First-principles data

Gd$_2$Cu$_2$Tl intermetallic (Cmmm)
functional: r²SCAN
μ_Gd: 7.18 μ_B

strontium aluminum niobium oxide SrAlNbO$_5$ (C2/c)
functional: HSE06
calculated min. direct gap: 4.83 eV
calculated band gap including spin-orbit coupling: 4.72 eV

Se4 Te1 V1 (P$\bar{1}$)
functional: r2SCAN+rVV10
average net Bader charge per V atom: 1.38 e
average net Bader charge per Te atom: 0.01 e
average net Bader charge per Se atom: -0.35 e

Pd6Bi2Te (Immm)
functional: r²SCAN
formation energy per atom: -0.20 eV/atom